First-principles data

[r²SCAN+rVV10] GaN in the flat-layer P6_3/mmc-type hexagonal structure (planarity imposed), with Zn on 25% and Nb on 12.5% of cation sites, stress-free, one quasi-random Ga30Zn12Nb6N48 cell (remark: not checked against measurements): relative energy with respect to the wurtzite phase = 276.7 meV per formula unit